DFT-HSE06 gives the (001) surface of AuSbS2 (space group P-1, #2) (11.9 Å film) a calculated direct band gap of 2.179 eV. HISS predicts that the (11-20) surface of InB2P2As (space group P3m1, #156) (3.5 Å film) has a calculated direct band gap of 2.329 eV.